{"compound": "gas-phase reaction Mg(C5Me5)2 → Mg(C5Me5) + C5Me5", "method": "a collision-limit estimate on ωB97M-V//PBE0-D3(BJ)", "remark": "not checked against measurements", "upper-bound log10 k(p→∞) at 200 °C, with k in s⁻¹": -15.2, "upper-bound log10 k(p→∞) at 300 °C, with k in s⁻¹": -8.9, "upper-bound log10 k(p→∞) at 400 °C, with k in s⁻¹": -4.5}
{"compound": "gas-phase reaction Cu(acac)(NCMe) → Cu(acac) + MeCN", "system": "NCMe: acetonitrile, acac: acetylacetonato", "method": "a collision-limit estimate on ωB97M(2)//PBE0-D3(BJ)", "remark": "not checked against measurements", "upper-bound log10 k(p→∞) at 200 °C, with k in s⁻¹": 2.8}
{"compound": "gas-phase reaction SiMe3(Me-amd) → SiMe3 + Me-amd", "system": "Me-amd: N,N'-dimethylacetamidinato", "method": "a collision-limit estimate on CCSD(T)//PBE0-D3(BJ)", "remark": "not checked against measurements; the program warned about an electronic state", "upper-bound log10 k(p→∞) at 200 °C, with k in s⁻¹": -24.2, "upper-bound log10 k(p→∞) at 300 °C, with k in s⁻¹": -16.5, "upper-bound log10 k(p→∞) at 400 °C, with k in s⁻¹": -11.0}
{"compound": "gas-phase reaction Ti(OMe)3(OSiMe3) → Ti(OMe)3 + OSiMe3", "method": "a collision-limit estimate on ωB97M(2)//PBE0-D3(BJ)", "remark": "not checked against measurements", "upper-bound log10 k(p→∞) at 200 °C, with k in s⁻¹": -32.3, "upper-bound log10 k(p→∞) at 300 °C, with k in s⁻¹": -23.2, "upper-bound log10 k(p→∞) at 400 °C, with k in s⁻¹": -16.7}
{"compound": "gas-phase reaction RhCp(CO)(NCMe) → RhCp(NCMe) + CO", "system": "NCMe: acetonitrile", "method": "a collision-limit estimate on ωB97M-V//PBE0-D3(BJ)", "remark": "not checked against measurements", "upper-bound log10 k(p→∞) at 200 °C, with k in s⁻¹": -2.6, "upper-bound log10 k(p→∞) at 300 °C, with k in s⁻¹": 1.2}
{"compound": "gas-phase reaction Sr(Me-amd)2 → Sr(Me-amd) + Me-amd", "system": "Me-amd: N,N'-dimethylacetamidinato", "method": "a collision-limit estimate on PBE0-D3(BJ)", "remark": "not checked against measurements", "upper-bound log10 k(p→∞) at 200 °C, with k in s⁻¹": -21.0, "upper-bound log10 k(p→∞) at 300 °C, with k in s⁻¹": -13.8, "upper-bound log10 k(p→∞) at 400 °C, with k in s⁻¹": -8.6}
{"compound": "the gas-phase reaction V(iPr)4 → V(iPr)3 + iPr", "method": "a collision-limit estimate on ωB97M(2)//PBE0-D3(BJ)", "remark": "not checked against measurements", "upper-bound log10 k(p→∞) at 200 °C, with k in s⁻¹": -2.3, "upper-bound log10 k(p→∞) at 300 °C, with k in s⁻¹": 1.6}
{"compound": "gas-phase reaction HfCpMe3 → HfCpMe2 + Me", "method": "a collision-limit estimate on PBE0-D3(BJ)", "remark": "not checked against measurements", "upper-bound log10 k(p→∞) at 200 °C, with k in s⁻¹": -17.0, "upper-bound log10 k(p→∞) at 300 °C, with k in s⁻¹": -10.9, "upper-bound log10 k(p→∞) at 400 °C, with k in s⁻¹": -6.7}
{"compound": "gas-phase reaction Re(CO)4 → Re(CO)3 + CO", "method": "a collision-limit estimate on CCSD(T)//PBE0-D3(BJ)", "remark": "not checked against measurements; the program warned about an electronic state", "upper-bound log10 k(p→∞) at 200 °C, with k in s⁻¹": -2.8, "upper-bound log10 k(p→∞) at 300 °C, with k in s⁻¹": 0.9, "upper-bound log10 k(p→∞) at 400 °C, with k in s⁻¹": 3.5}
{"compound": "gas-phase reaction Li(C5Me5) → Li + C5Me5", "method": "a collision-limit estimate on PBE0-D3(BJ)", "remark": "not checked against measurements", "upper-bound log10 k(p→∞) at 200 °C, with k in s⁻¹": -15.0, "upper-bound log10 k(p→∞) at 300 °C, with k in s⁻¹": -9.4, "upper-bound log10 k(p→∞) at 400 °C, with k in s⁻¹": -5.5}
{"compound": "gas-phase reaction HfF(OMe)3 → HfF(OMe)2 + OMe", "method": "a collision-limit estimate on ωB97M(2)//PBE0-D3(BJ)", "remark": "not checked against measurements", "upper-bound log10 k(p→∞) at 200 °C, with k in s⁻¹": -34.8, "upper-bound log10 k(p→∞) at 300 °C, with k in s⁻¹": -25.2, "upper-bound log10 k(p→∞) at 400 °C, with k in s⁻¹": -18.5}
{"compound": "gas-phase reaction SiCl3(OAc) → SiCl3 + OAc", "method": "a collision-limit estimate on CCSD(T)//PBE0-D3(BJ)", "remark": "not checked against measurements; the program warned about an electronic state", "upper-bound log10 k(p→∞) at 200 °C, with k in s⁻¹": -34.7, "upper-bound log10 k(p→∞) at 300 °C, with k in s⁻¹": -25.2, "upper-bound log10 k(p→∞) at 400 °C, with k in s⁻¹": -18.6}
{"compound": "gas-phase reaction [Zn(SiH3)2]2 → 2 Zn(SiH3)2", "method": "a collision-limit estimate on PBE0-D3(BJ)", "remark": "not checked against measurements; at the collision or kT/h limit", "upper-bound log10 k(p→∞) at 300 °C, with k in s⁻¹": 13.1}
{"compound": "gas-phase reaction TiCl3(OMe) → TiCl2(OMe) + Cl", "method": "a collision-limit estimate on ωB97M(2)//PBE0-D3(BJ)", "remark": "not checked against measurements", "upper-bound log10 k(p→∞) at 200 °C, with k in s⁻¹": -25.6, "upper-bound log10 k(p→∞) at 300 °C, with k in s⁻¹": -18.1, "upper-bound log10 k(p→∞) at 400 °C, with k in s⁻¹": -12.8}
{"compound": "the gas-phase reaction InH2(SiH3) → InH2 + SiH3", "method": "a collision-limit estimate on CCSD(T)//PBE0-D3(BJ)", "remark": "not checked against measurements", "upper-bound log10 k(p→∞) at 200 °C, with k in s⁻¹": -11.8, "upper-bound log10 k(p→∞) at 300 °C, with k in s⁻¹": -6.8, "upper-bound log10 k(p→∞) at 400 °C, with k in s⁻¹": -3.3}
{"compound": "gas-phase reaction Ge(C5Me5)2 → Ge(C5Me5) + C5Me5", "method": "a collision-limit estimate on r2SCAN-D4//PBE0-D3(BJ)", "remark": "not checked against measurements", "upper-bound log10 k(p→∞) at 200 °C, with k in s⁻¹": -4.8, "upper-bound log10 k(p→∞) at 300 °C, with k in s⁻¹": -0.4, "upper-bound log10 k(p→∞) at 400 °C, with k in s⁻¹": 2.6}
{"compound": "the gas-phase reaction TaCl5(PH3) → TaCl5 + PH3", "method": "a collision-limit estimate on r2SCAN-D4//PBE0-D3(BJ)", "remark": "not checked against measurements", "upper-bound log10 k(p→∞) at 200 °C, with k in s⁻¹": 10.7, "upper-bound log10 k(p→∞) at 300 °C, with k in s⁻¹": 11.7, "upper-bound log10 k(p→∞) at 400 °C, with k in s⁻¹": 12.5}
{"compound": "gas-phase reaction [AlMe2(OAc)]2 → 2 AlMe2(OAc)", "method": "a collision-limit estimate on r2SCAN-D4//PBE0-D3(BJ)", "remark": "not checked against measurements", "upper-bound log10 k(p→∞) at 200 °C, with k in s⁻¹": 4.9, "upper-bound log10 k(p→∞) at 300 °C, with k in s⁻¹": 7.3, "upper-bound log10 k(p→∞) at 400 °C, with k in s⁻¹": 9.0}
{"compound": "gas-phase reaction Pt(CO)3(PH3) → Pt(CO)2(PH3) + CO", "method": "a collision-limit estimate on ωB97M-V//PBE0-D3(BJ)", "remark": "not checked against measurements", "upper-bound log10 k(p→∞) at 200 °C, with k in s⁻¹": 12.3}